| Compound | Symmetry | System | Method | Remark | Result | measured |
|---|---|---|---|---|---|---|
| Pd₇Pb | Fm3̄m | - | mBEEF | - | DOS near EF (about ±0.2 eV) 1.187 states/eV per atom | - |
| Mg2C | Fm-3m | -2.25% biaxial strain in the (001) plane | HSE06 | - | volume per atom 12.6 Å3/atom | - |
| Nb₄W₂CoNi | R3̄m | - | MACE-MPA-0 (machine-learned potential) | - | lowest zone-centre optic mode frequency (negative when imaginary) 95.13 cm⁻¹ | - |
| NiAuAgIn₂ | P3m1 | -1% uniaxial strain along [11-20] | PBEsol | - | DOS near EF (about ±0.2 eV) 0.474 states/eV per atom; strain-induced change in total energy 0.263 meV per atom; tension-positive uniaxial stress -0.351 GPa | - |
| Hf2WSe3Te3 | P3m1 | - | r²SCAN+rVV10 | - | E_f -0.88 eV per atom | - |
| rock salt WC | - | on the lattice of TaC | BLYP | - | computed energy gap 0.00 eV | unstrained WC (cubic, Fm-3m): band gap = 0 eV (a metal, no gap) |
| Cs₃ReH₆ | Fm3̄m | - | SCAN+rVV10 | - | DOS near EF (about ±0.2 eV) 0.617 states/eV per atom; spin polarisation in the vicinity of the Fermi level -100 %; maximum spin magnetic moment on a single atom 1.898 Bohr magnetons | - |
| Fe₇Ni | Pmmm | - | PET-OMat-S (machine-learned potential) | - | GH 71.13 GPa; E_VRH 182.7 GPa; Voigt-Reuss-Hill Poisson ratio ν_VRH 0.284; vL (polycrystal) 5.393 km/s; transverse acoustic velocity vT in polycrystalline form 2.962 km/s; θD from elastic constants 435.4 K | - |
| NbRuFeIn | F4̄3m | - | HSE12s | - | volume per atom 15.1 Å3/atom | - |
| Co7Sn | Fm-3m | +1.6% uniaxial strain along [110] | PBEsol | - | crystal density 9.583 g/cm3; mean nearest-neighbour distance 2.526 Å; minimum distance from Co to its nearest neighbors 2.526 Å; longest Co bond length in the first coordination shell 2.570 Å; average strain perpendicular to the loading direction -0.512 % | - |
| CdHg₃Sn₂Si₂P₈ | C2 | - | TM | - | computed energy gap 0.00 eV | - |
| InScSe₂ | P4/mmm | - | optPBE-vdW | - | bulk modulus B 54 GPa | - |
| FeNi2Ga | P4/mmm | - | r2SCAN | - | magnetic moment per atom 0.98 μB per atom | FeNi2Ga (orthorhombic martensite): saturation moment per atom = 0.792 μB (5 K) |
| Mn₄N | Pm3̄m | - | PBEsol+DMFT | - | maximum dynamically screened moment of a d shell in the paramagnetic state 3.007 Bohr magnetons; largest unscreened (instantaneous) d-shell local moment 3.361 Bohr magnetons | - |
| AsSe | P2₁/c | -2% uniaxial strain along [010] | SCAN0 | - | computed minimum direct band gap 2.894 eV | - |
| In₇AlSb₈ | Pmm2 | - | OFR2 | doubtful | DOS near EF (about ±0.4 eV) 0.433 states/eV per atom | - |
| YInS₂ | R3̄m | - | SCAN+rVV10 | - | volume per atom 25.4 Å3/atom | - |
| Bi₄S₃Te₃ | Cm | -1.5% biaxial strain in the (0001) plane | PET-OMat-S+D3(BJ) (machine-learned potential) | - | strain-induced change in total energy 2.851 meV per atom; average in-plane stress (σxx + σyy)/2 (tensile > 0) -1.016 GPa | - |
| AgCuHgGeSe₄ | Ama2 | +1.2% uniaxial strain along [100] | CHGNet 0.3.0 (machine-learned potential) | - | strain-induced change in total energy 0.190 meV per atom; tension-positive uniaxial stress 0.174 GPa | - |
| Mo₃WSe₁₂ | Cm | - | HSE06 | - | computed energy gap 0.60 eV | - |
| CuInBr₄ | C2/m | - | r²SCAN+D3(BJ) | - | crystal density 5.157 g/cm3; mean nearest-neighbour distance 2.654 Å; lattice constant a 12.65 Å; unit-cell parameter b 3.879 Å; unit-cell parameter c 6.637 Å; lattice angle β of the conventional cell 100.2 ° | - |
| Hf₆Ga₂Si | P4/mmm | - | vdW-DF-cx | doubtful: it includes the strain energy of another functional's geometry | E_f 0.05 eV per atom | - |
| ZrCoSn | P-62m | - | PBEsol+DMFT | - | maximum dynamically screened moment of a d shell in the paramagnetic state 0.217 Bohr magnetons; largest unscreened (instantaneous) d-shell local moment 1.448 Bohr magnetons; quasiparticle mass renormalization 1.335 | - |
| Cd4SSe2Te | P-4m2 | - | ωB97X | - | computed minimum direct band gap 5.682 eV | - |
| Sr3Bi2Se6 | R-3m | -2.4% uniaxial strain along [1-100] | rev-vdW-DF2 | - | hole effective mass (harmonic mean over directions) 0.568 m_e; strain-induced change in total energy 3.106 meV per atom; tension-positive uniaxial stress -1.347 GPa | - |
| half-Heusler TiCoAs | F4̄3m | - | LDA | - | GH 102.0 GPa; E_VRH 260.4 GPa; elastic stiffness coefficient c11 324.2 GPa; elastic stiffness coefficient c12 129.2 GPa; elastic stiffness coefficient c44 105.1 GPa | - |
| C₃Si₇ | Cm | +2.4% biaxial strain in the (001) plane | r2SCAN | - | longest C bond length in the first coordination shell 2.052 Å; strain perpendicular to the (001) plane -1.244 % | - |
| CsPdC₂N₂Br | I4/mmm | - | PBEsol | - | volume per atom 24.7 Å3/atom | - |
| Mn₅Si₂Al | I4/mmm | - | PBEsol | - | GH 103.2 GPa; E_VRH 264.9 GPa; elastic stiffness coefficient c11 367.8 GPa; elastic stiffness coefficient c12 39.71 GPa; elastic stiffness coefficient c13 183.1 GPa; elastic stiffness coefficient c33 303.9 GPa | - |
| CaSnTe₂ | P4/mmm | - | vdW-DF-cx | doubtful: the differences between the cells may be largely numerical noise or rounding | elastic stiffness coefficient c44 8.86 GPa | - |
| SnSi5Ge6 | C222 | - | PBEsol | - | volume per atom 22.5 Å3/atom | - |
| Cs₂CrClBr₅ | I4mm | -2.4% biaxial strain in the (001) plane | rev-vdW-DF2+U | - | magnetic moment per atom 0.30 μB per atom | - |